Task: estimate the RPBE ΔSCF on r2SCAN+rVV10 geometries result for a surface Ru atom (bonded to 6 Al and 4 Ru, and to C of the adsorbate; 0.1 Å above the adsorbate-free surface's top heavy atom; one of 2 alike) beside intact adsorbed CH2 on clean RuAl(110) surface (coverage 1.00 per nm²) (remark: its lab check passed, but had no case like this).
Answer: core-level Ru 3d5/2 binding-energy shift (relative to the substrate's own line) 0.27 eV